Calculated properties

Q: What does r2SCAN give for tetragonal Ga3Zr (#139) (remark: the crystal is unstable)?
A: The energy given off on taking up solid Al is 0.26 eV per Al atom.

Task: estimate the r2SCAN result for Nb2PS (Imm2) (remark: the crystal is unstable).
Answer: energy given off on taking up solid Al 1.10 eV per Al atom